Simulation summary

Crystal  Symmetry  System  Functional  Remark  Result
ordered ZnSe0.125Te0.875  Pmm2, #25  -  MACE-MPA-0 (machine-learned potential)  without LO-TO splitting  maximum zone-center phonon frequency (no LO-TO splitting) 193 cm-1
ordered In0.5Al0.5As0.75Sb0.25  Fmm2, #42  -  HSE03  -  effective mass of electrons 0.08 m_0
Ti3Co3Ge2Si  P-62m, #189  -3% strain applied along the [11-20] axis  DFT (PBEsol)  -  calculated energy gap 0.00 eV
intermetallic W4Nb5  P-3m1, #164  -  r²SCAN+SOC  -  mean atomic volume 16.9 Å3/atom
lutetium vanadium copper oxide LuV4Cu3O12  Im-3, #204  -  DFT-LDA  -  mean density of states in a window of roughly ±0.4 eV centred on EF 0.407 states/eV per atom; largest single-site spin moment (m_max) 0.000 μB
intermetallic W3Cu2Al4  C2/m, #12  -  PET-OMAD-S (machine-learned potential)  -  mean atomic volume 14.2 Å3/atom
hafnium tin platinum sulfide HfSn2PtS8  P3m1, #156  (0001) plane strained biaxially by +3.6%  r²SCAN+rVV10  -  calculated Eg^dir 1.503 eV
Hf2CN4  P-3m1, #164  -  DFT (PBEsol)  -  mean atomic volume 12.1 Å3/atom
K3SeO4F  P-43m, #215  -  DFT (PBEsol)  -  mean atomic volume 18.5 Å3/atom
Zr2TiZn3  P4/mmm  -  r2SCAN meta-GGA  -  length of lattice vector a 3.246 Å; c 9.844 Å; crystal density 6.828 g cm⁻³; ⟨dNN⟩ 2.787 Å
intermetallic MnAg2  C2/m, #12  (010) plane strained biaxially by +0.5%  PBEsol+DMFT  -  maximum PM-phase persistent d-shell moment 3.793 μB; max. instantaneous d moment 3.873 μB
intermetallic MgTaAu6  P4/mmm, #123  (100) plane strained biaxially by +2.4%  DFT (PBEsol)  -  mean atomic volume 17.3 Å3/atom